DFT results

| compound | symmetry | method | result |
|---|---|---|---|
| Cs2Rh2NiS4 | Cmcm | DFT-r2SCAN | volume 25.6 Å³/atom |
| RuPd₃Ni₂Si₃ | #38 | DFT-PBEsol | formation energy -0.62 eV/atom |